Compound & Symmetry & Case & Theory & Remark & Result \\
\hline
La3SnTe2 & P-3m1 & - & DFT (r2SCAN) & - & modulus of rigidity (G) 28 GPa; elastic modulus (E) 71 GPa \\
Rb$_2$PdCr$_2$Te$_4$ & Fmmm & - & HSEsol & - & magnetization M 0.00 μB per atom \\
CoPd$_2$Te$_2$ & C2 & - & DFT-PBEsol & - & logarithmic average phonon frequency ω$_{log}$ 11.9 meV; λ$_L$ (clean limit) 75 nm; ξ$_{clean}$ 1825 nm; product λ⟨ω²⟩ of EPC constant and mean square phonon frequency 106 meV² \\
chalcopyrite zinc germanium arsenide & - & (110) face & DFT (r2SCAN) & - & surface energy 0.71 J m-2 \\
SrW5Si3 & Pmma & - & DFT (r2SCAN) & - & volume 17.8 Å³ per atom \\
Sr$_2$ScO$_3$Cl & P4/nmm & - & r2SCAN+rVV10 & - & modulus of rigidity (G) 50 GPa; elastic modulus (E) 126 GPa \\
Ti$_6$Ge & P2$_1$/m & - & DFT (r2SCAN) & - & formation enthalpy -0.24 eV/atom \\
SrAcFeTaO$_6$ & P-1 & - & r2SCAN+U & - & volume 13.3 Å³ per atom \\
Na3PbSe & R-3m & - & r2SCAN+rVV10 & - & magnetization M 0.00 μB per atom \\
CsNdCdTe3 & Cmcm & - & r2SCAN+rVV10 & 4f moments left out & magnetization M 0.00 μB per atom \\
copper gallium oxide & P-6m2 & - & r2SCAN+U & - & formation enthalpy -1.20 eV/atom \\
ThCr2Si2-type BaPd$_2$As$_2$ & I4/mmm & - & r2SCAN+DMFT at 600 K with a fixed double counting & - & proportion of states on the magnetic ions at the poorer edge of the DMFT band gap, defined as 0 if the gap is absent or set by a broad band 0.00 % \\
Ti$_8$RuCu$_2$Te & C2/m & - & HSE06+D3 & - & formation enthalpy -0.34 eV/atom \\
B3 beryllium sulfide & - & - & derived from diffusion Monte Carlo on cohesion (with LDA's fixed nodes) and from the RPA on formation and cohesion (on r2SCAN's orbitals) & - & cohesive-energy deficit in the random-phase approximation (RPA) 0.11 eV/atom \\
ZrFe$_2$Cu & R-3m & - & DFT (r2SCAN) & - & maximum atomic magnetic moment μ$_{max}$ 2.50 Bohr magnetons; magnetisation μ$_{0M}$ 0.00 T; magnitude of the spin polarisation P at the Fermi energy 0.00 %; FM stabilisation energy against the most favourable competing order -17 meV per magnetic atom \\
Ti$_3$Sn$_8$ & Pmmm & - & DFT (r2SCAN) & - & ρ$_{calc}$ 6.62 g/cm3; cohesion energy 3.59 eV/atom; DOS at the Fermi level 0.552 per eV per atom \\
Re3N4 & I-43d & (110) surface & DFT (r2SCAN) & - & surface energy 0.27 J m-2 \\
SnVO$_2$ & Pc & - & r2SCAN+U+rVV10 & - & ρ$_{calc}$ 5.66 g/cm3; E$_{compound}$ − E$_{competing}$ phases 56 meV/atom; DOS at the Fermi level 0.08 per eV per atom \\
Ta19Ir18Cu3 & Pmm2 & - & DFT (r2SCAN) & - & ρ$_{calc}$ 18.17 g/cm3; E$_{compound}$ − E$_{competing}$ phases 56 meV/atom; cohesion energy 7.82 eV/atom; DOS at the Fermi level 0.50 per eV per atom \\
Bi2Po2Te & R3m & - & r2SCAN+rVV10 & - & volume 36.2 Å³ per atom \\
rhodium diarsenide & Pa-3 & NSP calculation & r2SCAN+rVV10 & - & volume 17.4 Å³ per atom \\
Ge$_2$ON$_2$ & Pnnm & - & DFT (r2SCAN) & - & magnetization M 0.00 μB per atom \\
AlTi$_2$N$_3$ & P-3m1 & - & DFT (r2SCAN) & - & magnetization M 0.00 μB per atom \\
fluorite cadmium fluoride & Fm-3m & - & diffusion Monte Carlo on cohesion (with LDA's fixed nodes, against r2SCAN) & - & DMC correction to the cohesive energy 0.01 eV/atom \\
IrAlH$_6$ & P312 & - & DFT (r2SCAN) & - & magnetization M 0.00 μB per atom \\
CuHg$_3$AlO$_5$ & P2$_1$/c & - & r2SCAN+rVV10 & - & calculated band gap E$_g$ 0.68 eV \\
Ge2Te & P-3m1 & - & r2SCAN+rVV10 & - & magnetization M 0.00 μB per atom \\
norbergite-type Fe$_3$BO$_6$ & - & - & r2SCAN+U & - & magnetization M 0.00 μB per atom \\
CrGeO$_3$(OH) & Cc & - & DFT (r2SCAN) & not an altermagnet & transport spin polarization for the optimal current direction 0.00 %; maximum altermagnetic spin splitting 0.00 eV; average altermagnetic spin splitting 0.000 eV \\
MgScHfTiO$_6$ & R3 & (10-14) face & DFT (r2SCAN) & - & surface energy 1.31 J m-2 \\
Hf$_3$TiC$_4$ & Pm-3m & - & DFT (r2SCAN) & - & volume 12.0 Å³ per atom \\
PtIrBr$_7$ & Cmc2$_1$ & NSP calculation & r2SCAN+rVV10 & - & volume 27.0 Å³ per atom \\